Calculated properties

PdRbH3 [P63/mmc] by DFT-HSE06 -> theoretical band gap 0.00 eV
Ta4GaC2As [P-6m2] by DFT-r2SCAN -> plasma frequency 4.65 eV, root mean square (RMS) electron velocity on the Fermi surface 6.53 ×10⁵ m/s, product of resistivity and mean free path 15.6 ×10⁻¹⁶ Ω m², minimum plasma frequency 2.51 eV, max. plasma freq. 5.41 eV, ρ_0λ along the best axis 11.7 ×10⁻¹⁶ Ω m²
Mn2Ca4O7 [Cmce] by r²SCAN+U -> K_0 117 GPa
Ce2SiO4Te [Pbcm] by r²SCAN+U -> G 49.7 GPa, E 130 GPa, Poisson's ratio ν 0.30, calculated density 6.29 g/cm3, modulus of hydrostatic compression 109 GPa, A_U 0.12 [observed: Ce2SiO4Te (orthorhombic): density = 6.356 g/cm³ (single crystal, 153 K, calculated from X-ray cell)]
La3AlTe6 [Cmc21] by r²SCAN+rVV10 shifted to the HSE06 gap -> long-wavelength limit of the optical refractive index n_∞ 2.82, optical dielectric constant 7.95, index of refraction n for 589 nm light 3.38, Δn(λ → ∞) 0.083, birefringence at 589 nm 0.030, lowest photon energy with direct absorption coefficient α_dir ≥ 1 μm⁻¹ 1.98 eV
(AsCl4)(AsF6) [P4/n] by r²SCAN+rVV10 -> number of 4s electrons per arsenic atom in filled states 0.9, centroid of the occupied As 4s PDOS (E_VBM = 0) -11.03 eV, number of 4p electrons per arsenic atom in filled states 1.2, centroid of the occupied As 4p PDOS (E_VBM = 0) -4.35 eV, number of 3p electrons per chlorine atom in filled states 5.0, centroid of the occupied Cl 3p PDOS (E_VBM = 0) -1.40 eV
LiGdP2S6 [P-1] by DFT-r2SCAN -> effective mass of electrons at an angle of 10° to [01−1] 36 m₀
In2AuAg2Pd2 [C2/m] by DFT-r2SCAN -> density of states at the Fermi level with spin-orbit coupling 0.30 per eV per atom
potassium hexaiodotechnetate (K2TcI6) [P21/c] by r²SCAN+rVV10 -> largest sphere-integrated spin magnetic moment 2.36 μB, mean spin splitting ⟨ΔE_s⟩ of the filled bands (topmost 1 eV) 0.015 eV, avg. spin splitting (CBM to CBM + 1 eV) 0.006 eV, stabilization energy of the best altermagnetic state over the best competing magnetic state 0.7 meV per magnetic atom
barium hexahydroxocuprate(II) (Ba2Cu(OH)6) [P21/c] by DFT-r2SCAN -> net magnetic moment μ 0.00 Bohr magnetons per atom
AuRhTa2 [P4/mmm] by DFT-r2SCAN -> first-neighbor distance r(Ta–Rh) 2.77 Å, d_NN(Au–Au) 2.84 Å
C14H17N3O4 [P-1] by r²SCAN+rVV10 -> average volume per atom 8.8 Å³ per atom